{"formula": "Mo2WC3", "sg": "No. 187", "xc": "PET-OMAD-S (machine-learned potential)", "bulk modulus [GPa]": 338}